DFT results

zeta-niobium pentoxide, Gd_Nb defect by r2SCAN -> Bader charge of the Gd atom in charge state 0 2.24 e, Bader charge of the Gd atom in charge state -2 2.24 e
α-Ga2O3 (R-3c), Gd on Ga's site by r2SCAN -> Bader charge of the Gd atom in charge state 0 2.17 e
4H-SiC (P63mc), Gd on C's site, on the 2a site with 4 Si neighbours at a mean 1.89 Å by r2SCAN -> Bader charge of the Gd atom in charge state -1 1.20 e
rock-salt magnesium oxide, Gd_Mg defect by r2SCAN -> Bader charge of the Gd atom in charge state +1 2.05 e
monoclinic ordered Hf₀.₅Zr₀.₅O₂ (P2₁), Gd_Zr defect, ordered alloy by r2SCAN -> Bader charge of the Gd atom in charge state +1 2.20 e, Bader charge of the Gd atom in charge state -1 2.20 e